DFT results

Within PBEsol, monoclinic HgZnCd3SeTe4 (Pm) is found to have an avg. distance from Hg to its 4 NNs of 2.811 Å and an avg. distance from Zn to its 4 NNs of 2.650 Å.
triclinic Hg3ZnBa8O12 (P1) was studied in HSE06, where its avg. distance from Hg to its 4 NNs equals 2.243 Å.
Within r²SCAN, monoclinic Sn4Zn2HgCdSb8 (C2) is found to have an avg. distance from Hg to its 4 NNs of 2.772 Å and an avg. distance from Cd to its 4 NNs of 2.772 Å.
monoclinic ZnHg2BeSeTe3 (Pm) was studied in PBEsol, where its avg. distance from Hg to its 4 NNs equals 2.753 Å and its avg. distance from Be to its 4 NNs equals 2.422 Å.